atomic O adsorbed on θ-TaN(0001), with a full layer of NH in the places of the next N, coverage 1.12 per nm² by RPBE (remark: an idealized termination; a bond of the surface opens) => shortest bond length between an O atom of the adsorbate and an Ta atom of the surface 1.75 Å